monoclinic WTaS$_{4}$ (Cm, no. 8) by PBE+D3(BJ) -> shortest distance from W to its first shell of neighbours 2.405 Å, longest distance from W to its first shell of neighbours 2.427 Å
monoclinic Ti$_{2}$WNbO$_{8}$ (Pm, no. 6) by r2SCAN -> shortest distance from W to its first shell of neighbours 1.933 Å, longest distance from W to its first shell of neighbours 2.046 Å
monoclinic MoW$_{2}$Si$_{6}$ (C2/m, no. 12) by PBE -> shortest distance from W to its first shell of neighbours 2.625 Å, longest distance from W to its first shell of neighbours 2.635 Å
WMoGe2Si2 (Cm) by PBEsol -> shortest distance from W to its first shell of neighbours 2.588 Å, longest distance from W to its first shell of neighbours 2.716 Å